Relaxed structures from a DFT study of the reaction NH2* + H2O2 → OOH* + NH3 (surface group's replacement) on GaN(10-10), with one NH2 on each top Ga and one H on each top N

They can include metastable forms, forms that only their symmetry keeps from distorting, and reference structures, such as a clean host or a free molecule. Many lattices were held, and may come from another functional. Learned potentials proposed many of the starting structures, and made any amorphous part.

A slab (48 Ga, 38 H, 60 N and 2 O atoms), relaxed in r2SCAN+rVV10 with the first 72 atoms held:
148
Lattice="10.8451 0 0 -4.9375 9.0948 0 0 0 30" pbc="T T F"
H 2.153 0.94 6
H 4.947 2.454 6.001
H 7.739 3.969 6
H -0.313 5.485 6.001
H 2.476 7.002 6
H 5.27 8.517 6.001
H 4.32 0.944 6.148
H 7.113 2.458 6.148
H -0.94 3.975 6.149
H 1.854 5.49 6.149
H 4.644 7.007 6.148
H -3.407 8.523 6.148
N 1.445 0.383 6.471
N 4.237 1.899 6.471
N 7.03 3.414 6.471
N -1.023 4.93 6.472
N 1.769 6.446 6.472
N 4.561 7.962 6.471
H 8.385 1.216 7.479
H 0.332 2.733 7.479
H 3.125 4.248 7.479
H 5.918 5.764 7.479
H -2.136 7.279 7.479
H 0.656 8.796 7.479
Ga 1.394 0.711 8.309
Ga 4.186 2.227 8.309
Ga 6.978 3.742 8.309
Ga -1.074 5.258 8.31
Ga 1.718 6.775 8.31
Ga 4.51 8.29 8.309
N 8.537 0.934 8.448
N 0.484 2.45 8.448
N 3.276 3.966 8.448
N 6.068 5.481 8.448
N -1.985 6.997 8.448
N 0.807 8.513 8.448
Ga 6.809 0.778 9.312
N 3.084 0.95 9.274
Ga -1.244 2.294 9.312
N 5.876 2.466 9.274
Ga 1.548 3.81 9.312
N 8.668 3.982 9.274
Ga 4.341 5.326 9.312
N 0.615 5.498 9.275
Ga -3.712 6.842 9.312
N 3.407 7.013 9.274
Ga -0.92 8.357 9.312
N 6.199 8.529 9.274
N 7.122 0.198 11.128
Ga 2.79 1.514 11.105
N -0.93 1.714 11.127
Ga 5.582 3.03 11.106
N 1.862 3.23 11.127
Ga 8.374 4.546 11.106
N 4.654 4.746 11.127
Ga 0.321 6.062 11.106
N -3.399 6.261 11.127
Ga 3.113 7.577 11.106
N -0.607 7.777 11.128
Ga 5.905 9.093 11.105
Ga 5.421 0.001 12.048
N 1.697 0.198 12.031
Ga 8.213 1.517 12.047
N 4.49 1.714 12.031
Ga 0.16 3.033 12.048
N 7.282 3.229 12.032
Ga 2.952 4.549 12.048
N -0.771 4.745 12.031
Ga 5.744 6.064 12.048
N 2.021 6.261 12.031
Ga -2.309 7.58 12.048
N 4.813 7.777 12.031
Ga 1.394 0.758 13.865
N 8.516 0.953 13.876
Ga 4.184 2.277 13.866
N 0.465 2.473 13.879
Ga 6.975 3.789 13.865
N 3.256 3.99 13.884
Ga -1.074 5.308 13.865
N 6.048 5.503 13.885
Ga 1.717 6.824 13.867
N -2.006 7.02 13.881
Ga 4.509 8.334 13.866
N 0.785 8.535 13.879
Ga 6.817 0.756 14.803
N 3.093 0.958 14.79
Ga 9.605 2.276 14.797
N 5.884 2.471 14.792
Ga 1.552 3.794 14.805
N 8.676 3.99 14.783
Ga 4.351 5.303 14.817
N 0.624 5.508 14.793
Ga 7.142 6.819 14.813
N 3.419 7.015 14.794
Ga -0.914 8.337 14.809
N 6.211 8.532 14.787
Ga 10.824 0.017 16.602
N 7.114 0.191 16.628
Ga 2.782 1.548 16.607
N 9.905 1.714 16.622
Ga 5.58 3.043 16.616
N 1.856 3.243 16.64
Ga 8.363 4.561 16.605
Ga 0.311 6.083 16.617
Ga 3.103 7.59 16.616
N -0.615 7.779 16.642
N 4.657 4.745 16.658
N -3.397 6.264 16.651
N 1.704 0.193 17.472
N 4.505 1.685 17.494
N 7.304 3.19 17.475
N -0.763 4.726 17.472
N 2.033 6.231 17.505
N 4.828 7.751 17.49
Ga 8.226 1.467 17.599
Ga 0.164 2.998 17.575
Ga 2.971 4.519 17.615
Ga 5.767 6.032 17.62
Ga -2.302 7.567 17.606
Ga 0.502 9.056 17.602
H 1.518 0.505 18.428
H 4.276 2.022 18.436
H 7.159 3.52 18.434
H 1.848 6.63 18.436
H 4.671 8.129 18.431
H -0.943 4.963 18.456
N 8.611 0.847 19.336
N 0.86 8.396 19.336
N 0.288 2.623 19.43
N 3.275 3.835 19.354
N 6.187 5.543 19.411
N -2.26 7.27 19.457
H 7.987 0.091 19.606
H -0.18 1.75 19.674
H 4.233 3.972 19.664
H 6.83 6.288 19.718
H 0.05 7.891 19.689
H 1.245 2.595 19.774
H -1.785 6.466 19.858
H 5.998 0.023 20.022
H 8.493 1.584 20.029
H 5.381 5.598 20.029
H -2.055 8.085 20.024
H 2.69 4.241 20.078
H 7.558 4.469 20.141
H -0.725 3.785 20.16
O 8.214 3.779 20.429
O -1.371 4.524 20.438

A slab (48 Ga, 38 H, 60 N and 2 O atoms), relaxed in r2SCAN+rVV10 with the first 72 atoms held:
148
Lattice="10.8451 0 0 -4.9375 9.0948 0 0 0 30" pbc="T T F"
H 2.153 0.94 6
H 4.947 2.454 6.001
H 7.739 3.969 6
H -0.313 5.485 6.001
H 2.476 7.002 6
H 5.27 8.517 6.001
H 4.32 0.944 6.148
H 7.113 2.458 6.148
H -0.94 3.975 6.149
H 1.854 5.49 6.149
H 4.644 7.007 6.148
H -3.407 8.523 6.148
N 1.445 0.383 6.471
N 4.237 1.899 6.471
N 7.03 3.414 6.471
N -1.023 4.93 6.472
N 1.769 6.446 6.472
N 4.561 7.962 6.471
H 8.385 1.216 7.479
H 0.332 2.733 7.479
H 3.125 4.248 7.479
H 5.918 5.764 7.479
H -2.136 7.279 7.479
H 0.656 8.796 7.479
Ga 1.394 0.711 8.309
Ga 4.186 2.227 8.309
Ga 6.978 3.742 8.309
Ga -1.074 5.258 8.31
Ga 1.718 6.775 8.31
Ga 4.51 8.29 8.309
N 8.537 0.934 8.448
N 0.484 2.45 8.448
N 3.276 3.966 8.448
N 6.068 5.481 8.448
N -1.985 6.997 8.448
N 0.807 8.513 8.448
Ga 6.809 0.778 9.312
N 3.084 0.95 9.274
Ga -1.244 2.294 9.312
N 5.876 2.466 9.274
Ga 1.548 3.81 9.312
N 8.668 3.982 9.274
Ga 4.341 5.326 9.312
N 0.615 5.498 9.275
Ga -3.712 6.842 9.312
N 3.407 7.013 9.274
Ga -0.92 8.357 9.312
N 6.199 8.529 9.274
N 7.122 0.198 11.128
Ga 2.79 1.514 11.105
N -0.93 1.714 11.127
Ga 5.582 3.03 11.106
N 1.862 3.23 11.127
Ga 8.374 4.546 11.106
N 4.654 4.746 11.127
Ga 0.321 6.062 11.106
N -3.399 6.261 11.127
Ga 3.113 7.577 11.106
N -0.607 7.777 11.128
Ga 5.905 9.093 11.105
Ga 5.421 0.001 12.048
N 1.697 0.198 12.031
Ga 8.213 1.517 12.047
N 4.49 1.714 12.031
Ga 0.16 3.033 12.048
N 7.282 3.229 12.032
Ga 2.952 4.549 12.048
N -0.771 4.745 12.031
Ga 5.744 6.064 12.048
N 2.021 6.261 12.031
Ga -2.309 7.58 12.048
N 4.813 7.777 12.031
Ga 1.397 0.755 13.866
N 8.515 0.954 13.877
Ga 4.181 2.276 13.868
N 0.469 2.47 13.877
Ga 6.974 3.789 13.867
N 3.252 3.989 13.883
Ga -1.068 5.312 13.862
N 6.047 5.505 13.884
Ga 1.716 6.823 13.867
N -2.005 7.021 13.884
Ga 4.51 8.335 13.867
N 0.783 8.534 13.879
Ga 6.807 0.762 14.794
N 3.091 0.954 14.796
Ga -1.234 2.28 14.784
N 5.878 2.475 14.794
Ga 1.552 3.789 14.813
N -2.16 3.992 14.766
Ga 4.346 5.303 14.81
N 0.629 5.508 14.798
Ga 7.144 6.816 14.816
N 3.417 7.019 14.794
Ga -0.913 8.336 14.816
N 6.212 8.53 14.793
Ga 0.001 0.015 16.609
N 7.113 0.193 16.628
Ga 2.783 1.527 16.621
N -0.926 1.706 16.616
Ga 5.56 3.058 16.627
N 1.851 3.221 16.643
Ga -2.469 4.562 16.592
N 4.637 4.754 16.646
Ga 0.309 6.089 16.624
Ga 3.094 7.588 16.613
N -0.612 7.786 16.648
N 7.444 6.259 16.656
N 7.289 3.208 17.424
N 1.713 0.166 17.516
Ga 8.208 1.53 17.477
N 4.501 1.69 17.499
N -0.75 4.718 17.463
N 2.033 6.235 17.511
N 4.821 7.758 17.485
Ga 0.167 3 17.602
Ga 2.961 4.503 17.615
Ga 5.762 6.018 17.609
Ga -2.287 7.534 17.646
Ga 0.494 9.068 17.616
H 4.27 2.055 18.433
H 7.438 3.566 18.404
H -0.955 4.966 18.437
H 1.491 0.51 18.455
H 1.862 6.601 18.454
H 4.68 8.043 18.455
N 3.32 3.821 19.337
N 8.419 1.132 19.413
N 0.284 2.369 19.382
N 5.935 5.566 19.445
N -1.856 7.045 19.404
N 0.934 8.534 19.381
H 9.422 1.153 19.644
O 8.542 4.03 19.643
H 7.96 0.258 19.684
H 4.224 4.152 19.674
H -2.045 6.074 19.681
H 0.204 7.872 19.668
H 1.218 2.451 19.775
H 6.838 5.911 19.769
H 7.985 1.924 19.947
H -0.338 2.963 19.94
H 5.773 0.216 20.033
H 2.636 4.075 20.043
H 5.234 6.043 20.009
H -2.207 7.657 20.133
H 6.782 3.998 20.387
O 7.58 3.477 20.626

A slab (48 Ga, 38 H, 60 N and 2 O atoms), relaxed in r2SCAN+rVV10 with the first 72 atoms held:
148
Lattice="10.8451 0 0 -4.9375 9.0948 0 0 0 30" pbc="T T F"
H 2.153 0.94 6
H 4.947 2.454 6.001
H 7.739 3.969 6
H -0.313 5.485 6.001
H 2.476 7.002 6
H 5.27 8.517 6.001
H 4.32 0.944 6.148
H 7.113 2.458 6.148
H -0.94 3.975 6.149
H 1.854 5.49 6.149
H 4.644 7.007 6.148
H -3.407 8.523 6.148
N 1.445 0.383 6.471
N 4.237 1.899 6.471
N 7.03 3.414 6.471
N -1.023 4.93 6.472
N 1.769 6.446 6.472
N 4.561 7.962 6.471
H 8.385 1.216 7.479
H 0.332 2.733 7.479
H 3.125 4.248 7.479
H 5.918 5.764 7.479
H -2.136 7.279 7.479
H 0.656 8.796 7.479
Ga 1.394 0.711 8.309
Ga 4.186 2.227 8.309
Ga 6.978 3.742 8.309
Ga -1.074 5.258 8.31
Ga 1.718 6.775 8.31
Ga 4.51 8.29 8.309
N 8.537 0.934 8.448
N 0.484 2.45 8.448
N 3.276 3.966 8.448
N 6.068 5.481 8.448
N -1.985 6.997 8.448
N 0.807 8.513 8.448
Ga 6.809 0.778 9.312
N 3.084 0.95 9.274
Ga -1.244 2.294 9.312
N 5.876 2.466 9.274
Ga 1.548 3.81 9.312
N 8.668 3.982 9.274
Ga 4.341 5.326 9.312
N 0.615 5.498 9.275
Ga -3.712 6.842 9.312
N 3.407 7.013 9.274
Ga -0.92 8.357 9.312
N 6.199 8.529 9.274
N 7.122 0.198 11.128
Ga 2.79 1.514 11.105
N -0.93 1.714 11.127
Ga 5.582 3.03 11.106
N 1.862 3.23 11.127
Ga 8.374 4.546 11.106
N 4.654 4.746 11.127
Ga 0.321 6.062 11.106
N -3.399 6.261 11.127
Ga 3.113 7.577 11.106
N -0.607 7.777 11.128
Ga 5.905 9.093 11.105
Ga 5.421 0.001 12.048
N 1.697 0.198 12.031
Ga 8.213 1.517 12.047
N 4.49 1.714 12.031
Ga 0.16 3.033 12.048
N 7.282 3.229 12.032
Ga 2.952 4.549 12.048
N -0.771 4.745 12.031
Ga 5.744 6.064 12.048
N 2.021 6.261 12.031
Ga -2.309 7.58 12.048
N 4.813 7.777 12.031
Ga 1.394 0.755 13.866
N 8.517 0.955 13.877
Ga 4.178 2.277 13.863
N 0.469 2.471 13.88
Ga 6.977 3.79 13.866
N 3.252 3.99 13.884
Ga -1.071 5.307 13.865
N 6.046 5.504 13.885
Ga 1.716 6.823 13.866
N -2.005 7.02 13.882
Ga 4.512 8.336 13.866
N 0.784 8.534 13.88
Ga 6.812 0.761 14.792
N 3.09 0.956 14.796
Ga -1.234 2.281 14.791
N 5.875 2.471 14.784
Ga 1.553 3.791 14.817
N -2.165 3.99 14.778
Ga 4.345 5.307 14.811
N 0.628 5.508 14.793
Ga -3.7 6.815 14.816
N 3.419 7.022 14.791
Ga -0.916 8.336 14.811
N 6.212 8.53 14.795
Ga -0.003 0.013 16.613
N 7.121 0.202 16.629
Ga 2.771 1.525 16.617
N -0.927 1.709 16.622
Ga 5.551 3.058 16.601
Ga -2.464 4.56 16.615
Ga 0.305 6.093 16.615
Ga 3.104 7.597 16.609
N -0.619 7.789 16.643
N 1.861 3.226 16.653
N 4.633 4.751 16.651
N -3.397 6.257 16.65
N 7.271 3.2 17.419
N 1.711 0.167 17.517
Ga 8.218 1.533 17.497
N 4.499 1.688 17.492
N -0.734 4.721 17.455
N 2.024 6.257 17.488
N 4.828 7.751 17.488
Ga 0.172 3 17.615
Ga 2.951 4.54 17.614
Ga 5.773 6.008 17.611
Ga -2.294 7.535 17.646
Ga 0.502 9.055 17.602
H 7.26 3.532 18.392
H -0.966 4.957 18.428
H 1.869 6.607 18.44
H 1.471 0.518 18.45
H 4.324 1.993 18.451
H 4.68 8.019 18.462
N 8.411 1.12 19.423
N 0.315 2.326 19.375
N 6.001 5.502 19.415
N -1.891 7.031 19.403
N 0.904 8.533 19.376
N 3.213 4.319 19.46
H 7.936 0.257 19.697
H 9.412 1.117 19.663
O -2.049 3.942 19.651
H -2.06 6.05 19.658
H 0.166 7.881 19.664
H 1.229 2.487 19.788
H 3.827 3.603 19.827
H 7.996 1.937 19.941
H -0.364 2.893 19.908
H 5.083 5.464 19.86
H 6.574 6.185 19.907
H 5.773 0.211 20.036
H 2.372 4.332 20.025
H -2.257 7.622 20.141
H 6.97 4.151 20.209
O 7.667 3.512 20.513

A slab (48 Ga, 38 H, 60 N and 2 O atoms), relaxed in r2SCAN+rVV10 with the first 72 atoms held:
148
Lattice="10.8451 0 0 -4.9375 9.0948 0 0 0 30" pbc="T T F"
H 2.153 0.94 6
H 4.947 2.454 6.001
H 7.739 3.969 6
H -0.313 5.485 6.001
H 2.476 7.002 6
H 5.27 8.517 6.001
H 4.32 0.944 6.148
H 7.113 2.458 6.148
H -0.94 3.975 6.149
H 1.854 5.49 6.149
H 4.644 7.007 6.148
H -3.407 8.523 6.148
N 1.445 0.383 6.471
N 4.237 1.899 6.471
N 7.03 3.414 6.471
N -1.023 4.93 6.472
N 1.769 6.446 6.472
N 4.561 7.962 6.471
H 8.385 1.216 7.479
H 0.332 2.733 7.479
H 3.125 4.248 7.479
H 5.918 5.764 7.479
H -2.136 7.279 7.479
H 0.656 8.796 7.479
Ga 1.394 0.711 8.309
Ga 4.186 2.227 8.309
Ga 6.978 3.742 8.309
Ga -1.074 5.258 8.31
Ga 1.718 6.775 8.31
Ga 4.51 8.29 8.309
N 8.537 0.934 8.448
N 0.484 2.45 8.448
N 3.276 3.966 8.448
N 6.068 5.481 8.448
N -1.985 6.997 8.448
N 0.807 8.513 8.448
Ga 6.809 0.778 9.312
N 3.084 0.95 9.274
Ga -1.244 2.294 9.312
N 5.876 2.466 9.274
Ga 1.548 3.81 9.312
N 8.668 3.982 9.274
Ga 4.341 5.326 9.312
N 0.615 5.498 9.275
Ga -3.712 6.842 9.312
N 3.407 7.013 9.274
Ga -0.92 8.357 9.312
N 6.199 8.529 9.274
N 7.122 0.198 11.128
Ga 2.79 1.514 11.105
N -0.93 1.714 11.127
Ga 5.582 3.03 11.106
N 1.862 3.23 11.127
Ga 8.374 4.546 11.106
N 4.654 4.746 11.127
Ga 0.321 6.062 11.106
N -3.399 6.261 11.127
Ga 3.113 7.577 11.106
N -0.607 7.777 11.128
Ga 5.905 9.093 11.105
Ga 5.421 0.001 12.048
N 1.697 0.198 12.031
Ga 8.213 1.517 12.047
N 4.49 1.714 12.031
Ga 0.16 3.033 12.048
N 7.282 3.229 12.032
Ga 2.952 4.549 12.048
N -0.771 4.745 12.031
Ga 5.744 6.064 12.048
N 2.021 6.261 12.031
Ga -2.309 7.58 12.048
N 4.813 7.777 12.031
Ga 1.389 0.757 13.866
N 8.518 0.96 13.887
Ga 4.173 2.276 13.852
N 0.457 2.469 13.892
Ga 6.978 3.788 13.863
N 3.252 3.994 13.878
Ga -1.072 5.303 13.863
N 6.046 5.505 13.883
Ga 1.715 6.83 13.867
N -2.003 7.018 13.877
Ga 4.507 8.343 13.865
N 0.796 8.545 13.889
Ga 6.83 0.766 14.84
N 3.091 0.956 14.786
Ga 9.603 2.266 14.835
N 5.87 2.462 14.752
Ga 1.554 3.792 14.807
N -2.16 3.983 14.777
Ga 4.339 5.32 14.802
N 0.627 5.507 14.789
Ga -3.702 6.822 14.804
N 3.413 7.035 14.798
Ga -0.91 8.339 14.798
N 6.205 8.535 14.796
Ga 5.524 3.044 16.545
Ga 10.835 0.015 16.619
Ga 2.768 1.524 16.605
N 1.88 3.24 16.637
Ga -2.467 4.55 16.598
N 4.63 4.75 16.632
Ga 0.303 6.087 16.607
N -3.381 6.256 16.629
Ga 3.104 7.637 16.616
N -0.612 7.786 16.629
N 7.158 0.259 16.694
N 9.908 1.711 16.693
N 7.212 3.227 17.377
N 1.715 0.165 17.491
N 4.495 1.685 17.481
N -0.736 4.708 17.473
N 2.025 6.271 17.487
N 4.853 7.712 17.483
Ga 0.212 2.99 17.626
Ga 2.953 4.558 17.595
Ga 5.795 5.984 17.585
Ga -2.297 7.551 17.599
Ga 0.513 9.06 17.585
Ga 8.273 1.642 17.768
H 7.021 3.619 18.3
H 1.479 0.57 18.413
H 4.35 2.002 18.44
H -0.932 4.971 18.442
H 1.829 6.623 18.43
H 4.708 7.984 18.453
N 0.643 2.241 19.311
O 8.863 2.954 19.393
N 3.269 4.326 19.448
N 6.125 5.363 19.359
N -1.939 7 19.374
N 0.758 8.409 19.355
N 8.262 0.466 19.481
H 2.757 8.704 19.506
H -2.359 6.109 19.623
H -0.013 7.762 19.557
H 1.434 2.727 19.724
H 5.21 5.076 19.727
H 9.214 0.337 19.815
H 3.484 3.403 19.808
H -0.163 2.423 19.913
H 7.24 3.838 20.045
H 2.522 4.693 20.029
H 6.456 6.118 19.955
H 5.637 0.034 20.072
H 7.836 1.139 20.127
H -2.237 7.666 20.082
O 7.664 2.972 20.258

A slab (48 Ga, 38 H, 60 N and 2 O atoms), relaxed in r2SCAN+rVV10 with the first 72 atoms held:
148
Lattice="10.8451 0 0 -4.9375 9.0948 0 0 0 30" pbc="T T F"
H 2.153 0.94 6
H 4.947 2.454 6.001
H 7.739 3.969 6
H -0.313 5.485 6.001
H 2.476 7.003 6
H 5.271 8.517 6.001
H 4.32 0.944 6.148
H 7.113 2.458 6.148
H -0.94 3.975 6.149
H 1.854 5.49 6.149
H 4.644 7.007 6.148
H -3.407 8.523 6.148
N 1.445 0.383 6.471
N 4.237 1.899 6.471
N 7.03 3.414 6.471
N -1.023 4.93 6.472
N 1.769 6.446 6.472
N 4.561 7.962 6.471
H 8.385 1.216 7.479
H 0.332 2.733 7.479
H 3.125 4.248 7.479
H 5.918 5.764 7.479
H -2.135 7.279 7.479
H 0.656 8.796 7.479
Ga 1.394 0.711 8.309
Ga 4.186 2.227 8.309
Ga 6.979 3.743 8.309
Ga -1.074 5.258 8.309
Ga 1.718 6.775 8.31
Ga 4.51 8.29 8.309
N 8.537 0.934 8.448
N 0.484 2.45 8.448
N 3.276 3.966 8.448
N 6.068 5.481 8.448
N -1.985 6.997 8.448
N 0.807 8.513 8.448
Ga 6.809 0.778 9.312
N 3.084 0.95 9.274
Ga -1.244 2.294 9.312
N 5.876 2.466 9.274
Ga 1.548 3.81 9.312
N 8.668 3.982 9.274
Ga 4.341 5.326 9.312
N 0.615 5.498 9.275
Ga -3.712 6.841 9.312
N 3.407 7.013 9.274
Ga -0.92 8.357 9.312
N 6.199 8.529 9.274
N 7.122 0.198 11.127
Ga 2.79 1.514 11.105
N -0.93 1.714 11.127
Ga 5.582 3.03 11.106
N 1.862 3.23 11.127
Ga 8.374 4.546 11.106
N 4.654 4.745 11.127
Ga 0.321 6.062 11.106
N -3.399 6.261 11.127
Ga 3.113 7.577 11.106
N -0.607 7.777 11.128
Ga 5.905 9.093 11.105
Ga 5.421 0.001 12.048
N 1.697 0.198 12.031
Ga 8.213 1.517 12.047
N 4.489 1.714 12.031
Ga 0.16 3.033 12.048
N 7.282 3.229 12.032
Ga 2.952 4.549 12.048
N -0.771 4.745 12.031
Ga 5.745 6.064 12.048
N 2.021 6.261 12.031
Ga -2.309 7.58 12.048
N 4.813 7.777 12.031
Ga 1.394 0.758 13.865
N 8.517 0.953 13.876
Ga 4.184 2.276 13.865
N 0.465 2.472 13.878
Ga 6.976 3.789 13.865
N 3.257 3.99 13.884
Ga -1.074 5.308 13.865
N 6.048 5.503 13.885
Ga 1.717 6.824 13.867
N -2.006 7.02 13.881
Ga 4.509 8.333 13.866
N 0.785 8.535 13.879
Ga 6.818 0.756 14.803
N 3.094 0.958 14.79
Ga 9.605 2.275 14.797
N 5.884 2.47 14.792
Ga 1.553 3.794 14.803
N 8.677 3.989 14.783
Ga 4.352 5.302 14.816
N 0.624 5.507 14.792
Ga -3.702 6.818 14.813
N 3.419 7.014 14.794
Ga -0.914 8.337 14.807
N 6.212 8.531 14.786
Ga 10.825 0.015 16.602
N 7.115 0.19 16.629
Ga 2.783 1.547 16.606
N 9.905 1.711 16.622
Ga 5.58 3.043 16.616
N 1.856 3.241 16.638
Ga 8.364 4.558 16.605
Ga 0.31 6.082 16.616
Ga 3.103 7.588 16.615
N -0.614 7.778 16.641
N 4.657 4.743 16.658
N -3.397 6.262 16.65
N 1.705 0.192 17.472
N 4.505 1.685 17.496
N 7.304 3.189 17.476
N -0.762 4.723 17.471
N 2.032 6.23 17.504
N 4.828 7.749 17.49
Ga 8.227 1.466 17.601
Ga 0.165 2.996 17.572
Ga 2.97 4.518 17.613
Ga 5.768 6.03 17.619
Ga -2.301 7.565 17.605
Ga 0.502 9.056 17.601
H 1.518 0.503 18.428
H 4.277 2.018 18.439
H 7.157 3.521 18.433
H 1.849 6.628 18.436
H 4.67 8.128 18.431
H -0.943 4.959 18.455
N 8.606 0.841 19.337
N 0.856 8.398 19.337
N 0.288 2.62 19.428
N 3.256 3.844 19.359
N 6.186 5.537 19.41
N -2.263 7.264 19.456
H 7.971 0.092 19.605
H -0.176 1.744 19.672
H 4.212 3.971 19.679
H 6.826 6.283 19.72
H 0.051 7.876 19.677
H 1.245 2.598 19.772
H -1.786 6.459 19.855
H 5.969 0.027 20.027
H 8.498 1.578 20.031
H 5.376 5.593 20.023
H -2.059 8.077 20.025
H 2.668 4.27 20.071
H 7.562 4.46 20.148
H -0.72 3.779 20.159
O 8.219 3.771 20.432
O -1.367 4.518 20.439

A slab (48 Ga, 38 H, 60 N and 2 O atoms), relaxed in r2SCAN+rVV10 with the first 72 atoms held:
148
Lattice="10.8451 0 0 -4.9375 9.0948 0 0 0 30" pbc="T T F"
H 2.153 0.94 6
H 4.947 2.454 6.001
H 7.739 3.969 6
H -0.313 5.485 6.001
H 2.476 7.003 6
H 5.271 8.517 6.001
H 4.32 0.944 6.148
H 7.113 2.458 6.148
H -0.94 3.975 6.149
H 1.854 5.49 6.149
H 4.644 7.007 6.148
H -3.407 8.523 6.148
N 1.445 0.383 6.471
N 4.237 1.899 6.471
N 7.03 3.414 6.471
N -1.023 4.93 6.472
N 1.769 6.446 6.472
N 4.561 7.962 6.471
H 8.385 1.216 7.479
H 0.332 2.733 7.479
H 3.125 4.248 7.479
H 5.918 5.764 7.479
H -2.135 7.279 7.479
H 0.656 8.796 7.479
Ga 1.394 0.711 8.309
Ga 4.186 2.227 8.309
Ga 6.979 3.743 8.309
Ga -1.074 5.258 8.309
Ga 1.718 6.775 8.31
Ga 4.51 8.29 8.309
N 8.537 0.934 8.448
N 0.484 2.45 8.448
N 3.276 3.966 8.448
N 6.068 5.481 8.448
N -1.985 6.997 8.448
N 0.807 8.513 8.448
Ga 6.809 0.778 9.312
N 3.084 0.95 9.274
Ga -1.244 2.294 9.312
N 5.876 2.466 9.274
Ga 1.548 3.81 9.312
N 8.668 3.982 9.274
Ga 4.341 5.326 9.312
N 0.615 5.498 9.275
Ga -3.712 6.841 9.312
N 3.407 7.013 9.274
Ga -0.92 8.357 9.312
N 6.199 8.529 9.274
N 7.122 0.198 11.127
Ga 2.79 1.514 11.105
N -0.93 1.714 11.127
Ga 5.582 3.03 11.106
N 1.862 3.23 11.127
Ga 8.374 4.546 11.106
N 4.654 4.745 11.127
Ga 0.321 6.062 11.106
N -3.399 6.261 11.127
Ga 3.113 7.577 11.106
N -0.607 7.777 11.128
Ga 5.905 9.093 11.105
Ga 5.421 0.001 12.048
N 1.697 0.198 12.031
Ga 8.213 1.517 12.047
N 4.489 1.714 12.031
Ga 0.16 3.033 12.048
N 7.282 3.229 12.032
Ga 2.952 4.549 12.048
N -0.771 4.745 12.031
Ga 5.745 6.064 12.048
N 2.021 6.261 12.031
Ga -2.309 7.58 12.048
N 4.813 7.777 12.031
Ga 1.394 0.758 13.862
N 8.517 0.955 13.877
Ga 4.185 2.276 13.867
N 0.464 2.472 13.878
Ga 6.979 3.79 13.867
N 3.255 3.988 13.883
Ga -1.074 5.305 13.866
N 6.046 5.502 13.885
Ga 1.716 6.823 13.865
N -2.008 7.016 13.881
Ga 4.51 8.335 13.866
N 0.784 8.535 13.878
Ga 6.814 0.762 14.798
N 3.092 0.956 14.787
Ga 9.607 2.275 14.803
N 5.884 2.477 14.793
Ga 1.554 3.788 14.807
N -2.167 3.991 14.794
Ga 4.349 5.298 14.815
N 0.627 5.503 14.79
Ga 7.14 6.818 14.81
N 3.419 7.013 14.786
Ga -0.916 8.336 14.804
N -4.631 8.533 14.787
Ga -0.009 0.028 16.602
N 7.108 0.196 16.62
Ga 2.771 1.531 16.606
N 9.909 1.719 16.627
Ga 5.582 3.04 16.626
N 1.852 3.232 16.641
Ga -2.476 4.559 16.621
Ga 0.31 6.079 16.611
Ga 3.096 7.603 16.598
N -0.622 7.77 16.632
N 4.647 4.741 16.663
N 7.434 6.256 16.652
N 1.711 0.173 17.498
N 4.496 1.675 17.467
N 7.31 3.197 17.486
N -0.752 4.725 17.501
N 2.038 6.242 17.496
N 4.817 7.774 17.468
Ga 8.224 1.463 17.599
Ga 0.161 2.996 17.608
Ga 2.95 4.514 17.609
Ga 5.742 6.056 17.587
Ga -2.3 7.548 17.606
Ga 0.496 9.049 17.594
H 1.525 0.556 18.434
H 4.372 1.984 18.431
H -0.927 5.103 18.439
H 1.852 6.638 18.427
H 4.649 8.14 18.413
H 7.128 3.449 18.461
N 8.565 0.835 19.344
N 0.489 2.327 19.343
N -1.965 6.886 19.347
N 0.83 8.417 19.337
N 3.21 3.96 19.426
N 5.901 5.657 19.451
H 7.873 0.119 19.571
H -0.247 1.66 19.591
H 2.585 3.168 19.601
H -2.663 6.207 19.638
H 0.115 7.752 19.628
H 4.979 5.364 19.771
H 5.78 0.072 20.025
H 8.401 1.572 20.029
O 5.674 2.626 20.014
H 6.11 6.507 19.971
H 0.472 3.036 20.07
H 4.869 3.209 20.056
H 2.888 4.677 20.075
H -1.942 7.593 20.076
H 6.584 4.3 20.242
O 6.73 3.395 20.668
